First-principles data

Crystal, Symmetry, Functional, Result
orthorhombic BiLiSe₂, "Fdd2, no. 43", r²SCAN+D4, density 6.40 g/cm³; energy above competing phases 26 meV/atom
orthorhombic SiCH₂Br₂, "Ima2, no. 46", r²SCAN+rVV10, density 2.99 g/cm³; cohesive energy 3.88 eV/atom
orthorhombic Nd₂O₉Ti₃, "Pnma, no. 62", DFT (r2SCAN), density 5.59 g/cm³; energy above competing phases 44 meV/atom
monoclinic CeCl₂F₆, "C2/m, no. 12", r²SCAN+rVV10, density 3.62 g/cm³; energy above competing phases 121 meV/atom; cohesive energy 3.71 eV/atom